DFT-PBEsol predicts that Ca3 Fe2 O9 Pb1 (space group P-3m1) has an elastic stiffness constant C13 of 49.39 GPa, an elastic stiffness constant C33 of 88.51 GPa, an elastic stiffness constant C44 of 55.64 GPa, a largest local magnetic moment (spin contribution) of 2.206 μB, a Poisson's ratio νH in the Hill approximation of 0.237 and an isotropic aggregate VP of 5.442 km s⁻¹.
DFT-HSE06 gives Be1 Te2 Zn1 (space group Pmn2_1) (+2.4% [001] uniaxial strain) a calculated electronic band gap of 2.7 eV.
r2SCAN+D3(BJ) gives S1 Se2 (space group C2) (under biaxial strain of +1% in the (010) plane, other dimensions fixed) (remark: doubtful: it relaxed to a cell whose proportions differ from the given one's by over 8%) a total energy per atom referenced to zero strain of 1.215 meV/atom and a direction-averaged in-plane stress σip (positive for tension) of 0.729 GPa.
PET-OMAD-S (machine-learned potential) gives Cd1 Hg4 S1 Se4 (space group Imm2) a VRH shear modulus G of 13.98 GPa, an isotropic Young's modulus in the Voigt–Reuss–Hill (VRH) scheme of 38.45 GPa, a Poisson's ratio νH in the Hill approximation of 0.375, an isotropic aggregate VP of 3.051 km s⁻¹, a polycrystalline transverse sound velocity of 1.365 km s⁻¹ and a Debye temperature ΘD from the average sound velocity of 151.1 K.
DFT (LDA) gives PbCd2S2Se (space group Cmc21) a mean atomic volume of 28 Å³ per atom.
MACE-MPA-0 (machine-learned potential) gives Cu2 O2 Sr1 (space group I4_1/amd) an E_f of -1.5 eV atom⁻¹.
DFT-PBEsol predicts that Ba1 Nb2 O6 Pb1 (space group Fm-3m) (under 7.5 GPa) (remark: without LO-TO splitting) has a maximum zone-center phonon frequency (no LO-TO splitting) of 775 1/cm.
DFT-HSE06 predicts that Al3PAs2 (space group I-4m2) (at 3 GPa) has a calculated lowest direct band-gap energy E_dir of 2.502 eV.